Simulation summary

- Ba2VPO7 (Cm), neutral Ba interstitial, 33-atom cell: DFT-PBEsol net spin moment of the cell 2 μB, largest spin moment on one atom 0.590 μB
- potassium tantalum niobium oxide K3Ta2NbO9 (#65), substitutional Ti on the Nb site (Ti_Nb), 1-in-4 replacement: DFT-r2SCAN (remark: doubtful: the moment doesn't fit the electron count, so bands are partly filled on this k-mesh) net spin moment of the cell 0.827 μB, largest spin moment on one atom 0.036 μB
- Mg3Cd3S4Te2 (#156), substitutional Bi on the Te site (Bi_Te) (next to 1 Cd and 3 Mg), 1-in-8 replacement: DFT-PBEsol (remark: doubtful: the moment doesn't fit the electron count, so bands are partly filled on this k-mesh) net spin moment of the cell 0.702 μB, largest spin moment on one atom 0.208 μB
- strontium hafnium zirconium oxide Sr4Hf3ZrO12 (#2), substitutional N on the O site (N_O) (site 6 of 6), 1-in-24 replacement: DFT-r2SCAN net spin moment of the cell 1 μB, largest spin moment on one atom 0.691 μB
- magnesium hafnium tin oxide Mg2HfSnO6 (#146), substitutional vanadium on the Hf site, 1-in-4 replacement: r2SCAN-L net spin moment of the cell 1 μB, largest spin moment on one atom 0.977 μB
- lanthanum(III) tungstate (#15), substitutional Ru on the W site (Ru_W) (4-fold site), 1-in-6 replacement: AM05 net spin moment of the cell 1.999 μB, largest spin moment on one atom 1.020 μB
- barium vanadium oxide Ba3VO5 (#140), substitutional K on the Ba site (K_Ba) (10-fold site), 1-in-12 replacement: DFT-r2SCAN net spin moment of the cell 3 μB, largest spin moment on one atom 0.716 μB
- Sc2BiSbTe6 (#1), substitutional As on the Te site (As_Te) (site 4 of 6), 1-in-18 replacement: optB88-vdW (remark: doubtful: the moment doesn't fit the electron count, so bands are partly filled on this k-mesh) net spin moment of the cell 0.648 μB, largest spin moment on one atom 0.166 μB
- hafnium silicate (#141), substitutional Cu on the Hf site (Cu_Hf), 1-in-8 replacement: r2SCAN+rVV10 net spin moment of the cell 3 μB, largest spin moment on one atom 1.056 μB
- aluminum tetraoxycarbide (#36), substitutional Br on the C site (Br_C), 1-in-6 replacement: RS-DDH net spin moment of the cell 1 μB, largest spin moment on one atom 0.185 μB
- cadmium mercury zinc telluride CdHg2Zn2Te5 (#1), substitutional Sn on the Zn site (Sn_Zn) (site 2 of 2), 1-in-6 replacement: DFT-r2SCAN net spin moment of the cell 0.000 μB, largest spin moment on one atom 0.000 μB
- lanthanum yttrium lutetium oxide La2YLuO6 (#14), substitutional Ba on the La site (Ba_La), 1-in-8 replacement: DFT-r2SCAN net spin moment of the cell 0.972 μB, largest spin moment on one atom 0.089 μB